First-principles data

According to HSE06, CdZnIn4O8 [R3m, rhombohedral] (under biaxial strain of +1.6% in the (0001) plane) has a theoretical VBM–CBM gap of 2.02 eV.
According to RS-DDH, CaZn2P2 [P-3m1, trigonal] has a theoretical VBM–CBM gap of 1.36 eV.
According to AM05, Mg2ZnO3 [Immm, orthorhombic] (uniaxial strain ε = -0.8% along [001]) has a theoretical VBM–CBM gap of 2.99 eV.
At the PBEsol level, Ba3Ti2S6 [I4/mmm, tetragonal] (under biaxial strain of +0.5% in the (001) plane) shows a theoretical VBM–CBM gap of 0.00 eV.
According to PBEsol, pyrochlore Sc2Si2O7 [Fd-3m] has a theoretical VBM–CBM gap of 3.84 eV.
According to r²SCAN+rVV10, WNbAl10 [P312, trigonal] has a theoretical VBM–CBM gap of 0.00 eV.
According to HISS+SOC, InAl2GaAs2Sb2 [Pm, monoclinic] (under biaxial strain of -1.5% in the (010) plane) has a theoretical VBM–CBM gap of 0.87 eV.
According to DSH, InTaO4 [C2/m, monoclinic] has a theoretical VBM–CBM gap of 6.54 eV.
According to HSE06, Au6BSn2 [Fm-3m] (on the lattice of Ni6BSn2) has a theoretical VBM–CBM gap of 0.00 eV.
At the HSE06 level, Sb4SeTe5 [C2/m, monoclinic] shows a theoretical VBM–CBM gap of 0.00 eV.
According to HISS, WPd4 [I4/m] (on the lattice of WNi4) has a theoretical VBM–CBM gap of 0.00 eV.
At the PBEsol+SOC level, ScCo3B2 [P6/mmm, hexagonal] shows a theoretical VBM–CBM gap of 0.00 eV.
According to r²SCAN, Zn4SSe2Te [I-42m] (-2% uniaxial strain along [001]) has a theoretical VBM–CBM gap of 1.85 eV.
According to HSE06, IrCo [Fddd, orthorhombic] has a theoretical VBM–CBM gap of 0.00 eV.
According to BLYP, MgSeO4 [I-4, tetragonal] has a theoretical VBM–CBM gap of 3.02 eV.
According to WC, LaYP2 [P4/mmm, tetragonal] has a theoretical VBM–CBM gap of 0.00 eV.
According to LDA, BaZnGa2Al [I-4m2, tetragonal] (uniaxial strain ε = +1% along [001]) has a theoretical VBM–CBM gap of 0.00 eV.
At the RS-DDH level, AlTaO4 [Cmmm] (on the lattice of GaTaO4) shows a theoretical VBM–CBM gap of 4.10 eV.
According to SCAN0, AlBN2 [R3m, rhombohedral] (external pressure of 3 GPa) has a theoretical VBM–CBM gap of 5.57 eV.
According to MN15-L, LaCr2Si2C [P4/mmm, tetragonal] has a theoretical VBM–CBM gap of 0.00 eV.
According to HSE06+D3(BJ), SrBi2O4 [C2/m, monoclinic] has a theoretical VBM–CBM gap of 3.77 eV.
At the r²SCAN level, AlPd2Ga [Cmcm, orthorhombic] shows a theoretical VBM–CBM gap of 0.00 eV.
According to HSE06+D3(BJ), ZrTi2S3Se3 [P3m1] has a theoretical VBM–CBM gap of 0.00 eV.
At the HSE06 level, InGaAl2N4 [C2/m, monoclinic] (external pressure of 4 GPa) shows a theoretical VBM–CBM gap of 3.58 eV.
At the RS-DDH level, Ba6SnS8 [Fm-3m, cubic] shows a theoretical VBM–CBM gap of 2.46 eV.
At the HSE06 level, GeSi2 [P-3m1, trigonal] (external pressure of 2 GPa) shows a theoretical VBM–CBM gap of 1.08 eV.
According to HSE06, LuMo5 [P4/mmm, tetragonal] (uniaxial strain ε = +1% along [100]) has a theoretical VBM–CBM gap of 0.00 eV.
At the HSE06 level, Si [C2/m, monoclinic] (under biaxial strain of +1.5% in the (001) plane) shows a theoretical VBM–CBM gap of 0.71 eV. Experiment gives unstrained Si (phase not stated) a band gap of 1.12 eV (298 K, indirect, bulk).
According to r²SCAN50, ZnAl2SnAs4 [I-42m, tetragonal] has a theoretical VBM–CBM gap of 3.74 eV.
At the PBEsol level, YRh2NiB [P4/mmm] (+2% uniaxial strain along [100], other dimensions held) shows a theoretical VBM–CBM gap of 0.00 eV.
According to HSE06, Ta2Mn [P21/m] has a theoretical VBM–CBM gap of 0.00 eV.
At the HSE06 level, In3BP4 [P-4m2, tetragonal] shows a theoretical VBM–CBM gap of 1.01 eV.